Simulation summary

[optB86b-vdW on r²SCAN geometries] ZrSi2 in Cmcm, Ni migration by the vacancy mechanism, on Si's site, paired with a vacancy of Si, axes c < a < b (remark: not checked against measurements): binding energy of the solute–vacancy pair (positive values mean binding) = -0.39 eV
[G0W0@ωB97X-D3(BJ)//ωB97X-D3(BJ)] gaseous RhOCl2, name: dichlorooxorhodium (remark: not checked against measurements): IE of occupied level 1, numbered from the top with degenerate levels merged = 10.6 eV, IE of occupied level 2, numbered from the top with degenerate levels merged = 10.8 eV, IE of occupied level 3, numbered from the top with degenerate levels merged = 10.9 eV, IE of occupied level 4, numbered from the top with degenerate levels merged = 10.9 eV, IE of occupied level 5, numbered from the top with degenerate levels merged = 11.1 eV, IE of occupied level 6, numbered from the top with degenerate levels merged = 12.0 eV
[LAK + defect scattering theory] AuAl2 in Fm-3m, no. 225, (N_{i} + Va_{Al}) complex (remark: not checked against measurements; spin-orbit coupling would change it; only metastable, as the same atoms are lower as a pair): specific residual resistivity (dilute limit) = 23.0 μΩ cm per at.%
[r²SCAN+rVV10//rev-vdW-DF2] CH2CHCH2-precovered Mo(110) (2.7 CH2CHCH2 per nm²) with adsorbed HCHO, supercell area of 1.12 nm² (remark: the same calculation in rev-vdW-DF2 missed its lab check on clean surfaces): adsorbate binding energy (negative = attractive) = -2.49 eV, adsorption energy relative to that on the clean surface (positive = destabilized) = 0.19 eV
[r²SCAN+rVV10] zinc blende GaN with Be on 25% of the cation sites and Zr on 25% of the cation sites, stress-free, one quasi-random Ga24Be12Zr12N48 cell (remark: the same calculation in HSE06 missed its lab check): calculated VBM–CBM gap (counting any defect levels) = 2.40 eV
[rev-vdW-DF2] Si3H8 adsorbed on Si-terminated PtSi(011) (axes b < a < c) precovered with 6.3 Cl per nm², 1.58 nm² cell: max. Si-H bond length (adsorbate) = 1.50 Å, internal Si-Si bond length of the adsorbate = 2.35 Å
[r²SCAN+rVV10//rev-vdW-DF2] the reaction COH* → CO* + H* on Si-terminated HfSi(210) (axes b < c < a) (remark: not checked against measurements): ΔE_rxn (species adsorbed separately) = -0.73 eV
[DD-r²SCAN] monoclinic ZrO2 in P21/c, Cd on Zr's site, net spin 1 μB at charge +1 and 0 μB at charge 0 (remark: the same atoms are lower as another defect; the carrier changes its orbital on the way; the host also self-traps holes; from an extrapolated curve; such barriers missed their lab check, and real ones can be far lower): height of the crossing point above the initial-state minimum in the configuration coordinate diagram, hole capture at q = 0 = 0.00 eV
[ωB97X-D3(BJ)] the transition state of the gas-phase ligand exchange Ru(C2H5)Cp(CO)2 + SiH(CH3)3 → RuHCp(CO)2 + Si(CH2CH3)(CH3)3, singlet path: r_Si–C (forming bond) = 2.18 Å, Si–C Mayer bond order (forming bond) = 0.58
[r2SCAN meta-GGA] an extra C atom in amorphous Ru72B28, in one cell, at the highest saddle of the easiest endless path, with nearby atoms Ru 1.87, Ru 1.91, Ru 1.96, Ru 2.22 Å away, without zero-point energy (remark: not checked against measurements; for H in metallic glasses such barriers are mostly above the measured ones; a learned potential made the glass): E_P per atom, from diamond = 1.98 eV
[HSE06 ΔSCF on r²SCAN+rVV10 geometries] HfO2(001) (monoclinic, clean surface), F atom (in F4Mo; bonded to Mo; F-Mo 1.80 Å) of reacted MoF6 (split into F4Mo (on Hf and O) and 2 × F (on Hf)), surface coverage 0.95 nm⁻² (remark: its lab check passed, but had no case like this; the surface is metastable, as it has a lower form; other products may be lower; less sure, as electrons probably drifted into a level that the hole pulls down): F 1s core ionization energy (relative to the vacuum level of the surface with no adsorbate, calibrated using one experimental peak) = 691.85 eV
[rev-vdW-DF2] α-cristobalite SiO2(101) with 4.9 single silanols per nm², band of the O-H stretch of OH bonded to Si (the higher in wavenumber of 2 such; one mode per cell) at the reacting site after the step O-SiMe3* + Si2Cl6 → O-Si(SiCl3)Cl2* + SiMe3Cl (earlier: SiMe3(NMe2) binds at O-H and loses NMe2 as HNMe2; SiCl3 = trichlorosilyl), 1.6 nm² cell (remark: not checked against measurements; the product may have lower forms): out-of-plane IR intensity per cell = 40 km/mol
[r2SCAN meta-GGA] Ni at the (21-31) TB in hcp Ru, replacing the most tightly squeezed ruthenium atom, one solute atom for every 0.93 nm² (remark: this method missed its lab check): impurity segregation energy with respect to the substitutional position in bulk Ru (negative = attractive) = -0.34 eV
[TASK on r²SCAN geometries] Be-doped Ge (Fd-3m, 6.8×10²⁰ cm⁻³, 1.56 at.% substitutional Be), neutral dopants in a periodic supercell, undoped r2SCAN lattice parameters, without SOC, CBM taken at L (remark: not checked against measurements): free-hole-to-acceptor ratio p/N_A = 2
[rev-vdW-DF2] reaction Ru(chd)(CO)3* → Ru(cyclo[CH2CHCHCHCHCH])(CO)3* + H* on Al-terminated RuAl(100) precovered with 14.9 Al per nm², 1.61 nm² cell, chd: 1,3-cyclohexadiene (remark: the layer is metastable): TS C···H distance (bond cleavage) = 1.75 Å, absolute value of the transition-state imaginary frequency, frozen slab = 484 cm^-1, net Bader charge on the adsorbate in the activated complex = -3.59 e, change in forward activation energy on including zero-point energy = -0.24 eV
[r2SCAN meta-GGA] low-density amorphous InGaZnO4 (5.53 g/cm³), Zn atom (neighbours O at 1.89, 2.00 and 2.00 Å; H at 1.66 Å; nearest metal Zn at 2.79 Å; 1.66 Å from the defect) at two interstitial H from a split H2 (charge 0; as one H on metal and a hydroxyl; the metals nearest to either H are Zn at 1.7 Å, Zn at 1.7 Å, Zn at 2.3 Å, Ga at 2.4 Å and Ga at 2.6 Å) (remark: not checked against measurements; a learned potential made the glass; with the core hole its sign may differ): initial-state contribution to the Zn 1s binding energy shift from the average over Zn atoms in the defect-free film = 0.15 eV, Zn 1s BE shift (initial state only, same atom, defective minus pristine) = 0.07 eV
[r2SCAN meta-GGA] HfN in Fm-3m, no. 225, free-standing (110) nanofilm (thickness 1.75 nm), 11-monolayer film, J ∥ [001], 300 K (remark: not checked against measurements; magnetic here, unlike the bulk, perhaps spuriously): width-normalized ballistic conductance = 19.6 G₀/nm, specific ballistic conductance G_b/A = 0.866 ×10¹⁵ S/m², specific ballistic conductance (G/A) divided by its bulk value = 0.808, σ/σ_bulk (same constant τ) = 0.692, G↑/(G↑ + G↓) in the ballistic limit (↑ = majority spin) = 51 %
[HSE06-D3(BJ)//r²SCAN+rVV10] chlorinated α-Al2O3(0001), with 5.1 terminal Cl and 5.1 bridging OH per nm², reaction O-H* + InMe3 → O-InMe2* + CH4 (first ligand exchange), 1.37 nm² cell: calculated band gap of the thin slab before the reaction step (surface states included) = 6.88 eV, highest occupied level of the slab relative to the vacuum level before the reaction = -9.46 eV, position of the initial slab's lowest empty electronic state relative to E_vac = -2.58 eV, calculated thin-slab band gap including surface states after the reaction and removal of any gaseous product = 5.50 eV, slab HOMO energy vs. vacuum after reaction (any gas-phase product removed) = -8.33 eV, lowest unoccupied energy level of the product slab with respect to vacuum, without any gaseous by-product = -2.82 eV
[ωB97M-V//ωB97X-D3(BJ)] product complex of the gas-phase reaction Ti(N(CH3)2)4 + SiH3NHSiH3 → Ti(N(SiH3)2)(N(CH3)2)3 + HN(CH3)2, singlet; second reactant: a molecular model of an imide bridge; surface modeled: silicon nitride (remark: not checked against measurements): ΔH_298 with respect to the isolated reactants = -63.5 kJ mol⁻¹
[RPBE on r²SCAN geometries] interstitially incorporated Li in amorphous TiSi, largest interstitial voids as initial sites, relaxed, arithmetic mean over sites (remark: not checked against measurements; a learned potential made the glass): formation energy in the Li-rich limit (bulk Li reference) = 0.49 eV
[r²SCAN with half a core hole] amorphous InGaZnO_x (In/Ga/Zn molar ratio 10/1/1), O atom (neighbours Zn at 2.02 Å (which has 4 O), In at 2.05 Å (5 O), In at 2.12 Å (6 O)), undefected host, quenched structure no. 6, broadening width 1 eV, energies corrected to reproduce the experimental peak in ZnO (remark: not checked against measurements; a learned potential made the glass): O K-edge XANES peak height (absolute cross section, peak 1 of 2) = 0.93 Mb, σ_peak (O K-edge, 2nd of 2 peaks) = 1.13 Mb
[PBEsol on HSE06 geometries] h-BN, Si_{B} center, at the measured lattice, charge 0, spin 1/2, about C3v symmetry, nucleus: B with 3 N at 1.45 Å, 4.05 Å from the atom with the most spin, mean of 3 alike: ¹¹B Fermi contact term A_iso = -0.09 MHz, b(¹¹B) (A∥ = a + 2b) = 0.44 MHz, boron-11 quadrupole coupling constant (QCC) = 3.45 MHz, Voronoi spin population of the atom = 0.001 electrons
[r2SCAN meta-GGA] 2H-WSe2, N_{Se} center, 2H polytype, at the measured lattice, charge 0, C3v symmetry, atom: the defect's N, with 3 W as neighbours: Einstein frequency along the stiffest axis (all other atoms fixed) = 575 cm^-1, single-atom vibrational frequency along the axis of intermediate stiffness with all other atoms frozen = 574 cm^-1, lowest principal Einstein frequency of the atom with the rest of the lattice held fixed = 567 cm^-1
[r2SCAN meta-GGA] zinc-blende InP in F-43m, no. 216, (Mg_{In} + Si_{In}) complex, charge 0, Cs symmetry, local vibrational mode: the 9th highest of 12 found about its light atoms, in a phonon gap (remark: its lab check passed, but had no case like this; further local modes may be missing): isotopic shift Δν in the harmonic approximation (³⁰Si relative to ²⁸Si at the Si atom of the defect) = -1.5 cm^-1, Δω_harm (²⁴Mg → ²⁶Mg at the defect Mg) = -0.5 cm^-1